First-principles data

tetragonal ZnBeTe2 in I-42d, no. 122, carriers: electrons / PBEsol, with HSE06's band energies / best-axis electron mobility from a full-matrix-element calculation 250 cm2/V·s / ab-plane electron mobility μ_e for tetragonal, trigonal or hexagonal symmetry 250 cm2/V·s / c-axis electron mobility (tetragonal, trigonal or hexagonal) 69 cm2/V·s / weighted electron mobility μ(m*_DOS/m_e)^(3/2) 110 cm2/V·s / τ_m (electrons) 42 fs / magnitude of the Seebeck coefficient at an electron concentration of 10¹⁸ cm⁻³ in that model 400 μV K⁻¹
orthorhombic distrontium silicide, carriers: both / PBEsol, with HSE06's band energies / best-axis electron mobility from a full-matrix-element calculation 420 cm2/V·s / weighted electron mobility μ(m*_DOS/m_e)^(3/2) 46 cm2/V·s / τ_m (electrons) 39 fs / magnitude of the Seebeck coefficient at an electron concentration of 10¹⁸ cm⁻³ in that model 320 μV K⁻¹ / percentage of n-type resistivity due to acoustic-phonon scattering, rounded to the nearest 5% 5 % / m*_DOS (electrons, HSE06 bands) 0.33 m₀
AgMg2AlTe4 in I-42m, carriers: electrons / PBEsol, with HSE06's band energies / best-axis electron mobility from a full-matrix-element calculation 670 cm2/V·s / ab-plane electron mobility μ_e for tetragonal, trigonal or hexagonal symmetry 670 cm2/V·s / c-axis electron mobility (tetragonal, trigonal or hexagonal) 650 cm2/V·s / weighted electron mobility μ(m*_DOS/m_e)^(3/2) 47 cm2/V·s / τ_m (electrons) 68 fs / magnitude of the Seebeck coefficient at an electron concentration of 10¹⁸ cm⁻³ in that model 240 μV K⁻¹
orthorhombic ZnBeO2 in Pna21, no. 33, carriers: electrons / PBEsol, with HSE06's band energies / best-axis electron mobility from a full-matrix-element calculation 200 cm2/V·s / weighted electron mobility μ(m*_DOS/m_e)^(3/2) 46 cm2/V·s / τ_m (electrons) 42 fs / magnitude of the Seebeck coefficient at an electron concentration of 10¹⁸ cm⁻³ in that model 330 μV K⁻¹ / percentage of n-type resistivity due to acoustic-phonon scattering, rounded to the nearest 5% 15 % / m*_DOS (electrons, HSE06 bands) 0.40 m₀
orthorhombic ordered Sr0.25Ca0.75O in Cmmm, no. 65, carriers: electrons / PBEsol, with HSE06's band energies / best-axis electron mobility from a full-matrix-element calculation 63 cm2/V·s / weighted electron mobility μ(m*_DOS/m_e)^(3/2) 37 cm2/V·s / τ_m (electrons) 20 fs / magnitude of the Seebeck coefficient at an electron concentration of 10¹⁸ cm⁻³ in that model 440 μV K⁻¹ / percentage of n-type resistivity due to acoustic-phonon scattering, rounded to the nearest 5% 0.00 % / m*_DOS (electrons, HSE06 bands) 0.75 m₀
rhombohedral CdAlAsSe in R3m, no. 160, carriers: electrons / PBEsol, with HSE06's band energies / best-axis electron mobility from a full-matrix-element calculation 1400 cm2/V·s / ab-plane electron mobility μ_e for tetragonal, trigonal or hexagonal symmetry 1200 cm2/V·s / c-axis electron mobility (tetragonal, trigonal or hexagonal) 1400 cm2/V·s / weighted electron mobility μ(m*_DOS/m_e)^(3/2) 58 cm2/V·s / τ_m (electrons) 98 fs / magnitude of the Seebeck coefficient at an electron concentration of 10¹⁸ cm⁻³ in that model 200 μV K⁻¹